Formula & Case & Theory & Remark & Bader charge of that O [e] \\
\hline
O_i defect in amorphous In-Ga oxide, cation ratio In:Ga = 1:5 & q = -1, bond distances in Å: O-Ga 1.89, O-Ga 1.96, O-In 2.23 & DFT (r2SCAN) & a learned potential made the glass & -1.05 \\